According to HSE, RbNbO3 (rubidium niobate) in P4mm, tetragonal (at the lattice parameters of KNbO3) has a calculated direct band gap of 3.709 eV.